Calculated properties

[DFT-PBEsol] Rh (Fm-3m), V migration by the vacancy mechanism, path: the lowest for long-range travel, on Rh's site, paired with a vacancy of Rh: migration energy = 1.74 eV